Calculated properties

In3Ga2ScN6 (Pmm2) / HSE06 / mass density: 6.124 g/cc / average nearest-neighbor distance: 2.031 Å / a: 3.390 Å / unit-cell parameter b: 10.25 Å / length of lattice vector c: 4.784 Å / mean Ga–neighbor distance (4 nearest neighbors): 1.980 Å
alpha-cristobalite silica (P41212, #92), (001) surface, 7.0 Å film / LDA (remark: doubtful: it includes the strain energy of another functional's geometry) / surface energy σ: 2.16 J m-2; vs lab value: SiO2 (phase not stated): mean surface energy = 0.307 J/m² (silica)